r2SCAN meta-GGA run on NbAs [I41md], free-standing 1.13 nm thick (112) film, 10 atomic layers, unlike faces with the top one Nb-terminated, with 3.2 N atoms/nm² adsorbed in an ordered layer on the top face, 300 K, current along [1-10], by projection on atomic spheres (remark: magnetic here, unlike the bulk, perhaps spuriously; functionals differ widely on its moments; very sensitive to the Fermi level) finished: G_layer/G_total (ballistic, layer 6 from the top, As) = 1.9 %, G_layer/G_total (ballistic, layer 7 from the top, Nb) = 12.0 %, G_layer/G_total (ballistic, layer 8 from the top, As) = 1.7 %, G_layer/G_total (ballistic, layer 9 from the top, Nb) = 26.8 %, G_layer/G_total (ballistic, layer 10 from the top, As) = 3.0 %